Computed values

With DD-RSH-CAM, we obtain for a C interstitial in Ge₄S₃Se [No. 2] (an ordered alloy) (remark: a lower state may be missing; a further charge may be stable; this method missed its lab check) a maximum stable charge state of 2 e and a lowest thermodynamically stable charge state of -2 e.
Calculations on a Co substitutional on Al in Al₃InP₄ [No. 215] (an ordered alloy) with DFT-HSE06 (remark: this method missed its lab check) yield a maximum stable charge state of 1 e and a lowest thermodynamically stable charge state of -1 e.